Calculated properties

| Formula | Case | Method | Remark | ¹⁷O quadrupolar coupling constant C_Q [MHz] |
|---|---|---|---|---|
| amorphous InGaO_x (In/Ga = 1/2) | O atom (bonded to 2 In and 1 Ga at 1.83 to 2.13 Å), non-defective cell, melt-quench realization 1 | HSE06 on r2SCAN geometries | such values missed their lab check; a learned potential made the glass | 6.11 |